B2 IrAl (space group #221) was studied in phonons alone in PBEsol, at 300 K, with spin-orbit coupling, where its phonon-limited electrical resistivity at 300 K including spin-orbit coupling equals 4.66 micro-ohm cm and its electron mean free path at 300 K including spin-orbit coupling equals 86.4 nm.